Calculated properties

DFT (PBEsol) predicts that rutile TiO2 (P42/mnm) (remark: doubtful) has a lowest ω_opt(Γ) (< 0 if imaginary) of 82.80 cm^-1. PET-MAD-S 1.6 (machine-learned potential) predicts that Ti₃W₃Al₂C₄ (P3̄m1) has a lowest ω_opt(Γ) (< 0 if imaginary) of 55.48 cm^-1. PET-OMat-S+D3(BJ) (machine-learned potential) predicts that Cd5S3SeTe (Imm2) has a lowest ω_opt(Γ) (< 0 if imaginary) of 25.64 cm^-1. DFT-LDA gives tetragonal caesium superoxide (-3.6% equibiaxial strain in (001), other strain components zero) a lowest ω_opt(Γ) (< 0 if imaginary) of 187.1 cm^-1. r²SCAN+rVV10 gives 1T-hafnium(IV) selenide a lowest ω_opt(Γ) (< 0 if imaginary) of 105.7 cm^-1. optB88-vdW predicts that PbSrF₄ (R3̄m) has a lowest ω_opt(Γ) (< 0 if imaginary) of 63.39 cm^-1. DFT (PBE) predicts that SnGeO₄ (Cmmm) (applied [001]–[010] shear of +5.4%) has a lowest ω_opt(Γ) (< 0 if imaginary) of 88.76 cm^-1. PET-MAD-S 1.6 (machine-learned potential) predicts that VTi3Si8 (Amm2) has a lowest ω_opt(Γ) (< 0 if imaginary) of 175.9 cm^-1. PET-OMat-S (machine-learned potential) predicts that HfSiSe (P4/nmm) (-1% biaxial strain in the (001) plane) (remark: doubtful: it relaxed to a cell whose proportions differ from the given one's by over 8%) has a lowest ω_opt(Γ) (< 0 if imaginary) of 79.81 cm^-1. DFT (PBEsol) gives Pt₃In (Pm3̄m) (lattice parameters set to Ag₃In values) a lowest ω_opt(Γ) (< 0 if imaginary) of 68.53 cm^-1. PBE+D3(BJ) gives InGa3Te2Se2 (P3m1) a lowest ω_opt(Γ) (< 0 if imaginary) of 18.08 cm^-1. MACE-MPA-0 (machine-learned potential) predicts that Sc₂GeTiO₇ (Cm) has a lowest ω_opt(Γ) (< 0 if imaginary) of 116.6 cm^-1.